Simulation summary

compound; case; functional; remark; initial-state Ga 1s core-level binding energy shift relative to the Ga average in the defect-free film [eV]; initial-state contribution to the Ga 1s binding energy shift, referenced to the same atom with no defect present [eV]
amorphous InGaZnO4 of low density (5.24 g/cm³); "Ga atom (bonded to 5 O; to 4 O without the defect; 2.84 Å from the defect) at an O vacancy (charge +2; the missing O was bonded to 1 In, 1 Ga and 1 Zn; nearest metals In at 2.2 Å, Zn at 2.2 Å, Ga at 2.8 Å, Zn at 3.1 Å and In at 3.5 Å)"; r²SCAN; "not checked against measurements; a learned potential made the glass; includes a lasting rearrangement of the glass; without the cell's charged background, about 0.2 eV higher per unit of positive charge; with the core hole its sign may differ"; 0.66; 0.89